Calculated properties

r²SCAN predicts that Ga2In2GeO5N2 (space group P6_3mc, hexagonal) has a shear modulus of 92 GPa and a Young's modulus of 239 GPa.
r²SCAN gives Ti9Sc8ZnN18 (space group C2/m, monoclinic) a chroma C* of 11, a lightness L* of 51, a yellowness b* of -8, a least plasma energy over polarisations of 4.15 eV, a ratio of the second-greatest to the greatest of the three principal plasma energies of 0.97 and a share of sunlight that a flat surface absorbs of 50 %.
HSE06 gives InGaTeO6 (space group P321) a calculated band gap of 3.64 eV.
PBEsol predicts that RuRh3 (space group R-3m) has a formation energy of 0.01 eV/atom.